{"compound": "rock-salt TaC", "space_group": "Fm-3m", "system": "N migration by the interstitial mechanism, path: the lowest for long-range travel", "method": "r²SCAN", "remark": "not checked against measurements", "lowest eigenvalue of the saddle-point elastic dipole tensor relative to the orientation-averaged ground state (positive for lattice expansion) [eV]": -5.9, "middle eigenvalue of ΔP = P_saddle − ⟨P_ground state⟩, with ⟨ ⟩ the average over orientations (positive for lattice expansion) [eV]": -0.2, "maximum eigenvalue of the elastic dipole difference P_saddle − ⟨Pgs⟩, with ⟨ ⟩ the average over orientations (positive = expansive) [eV]": -0.2}
{"compound": "hexagonal GaN", "system": "complex formed by In on the Ga site and Mn on the Ga site, charge 0, spin 2, about Cs symmetry, nucleus: Ga with 4 N at 1.94 to 1.95 Å, 3.15 Å from the atom with the most spin, mean of 2 alike", "method": "PBEsol on HSE06 geometries", "e²qQ/h for ⁶⁹Ga [MHz]": -2.58, "Voronoi atomic spin population ρ [electrons]": 0.013}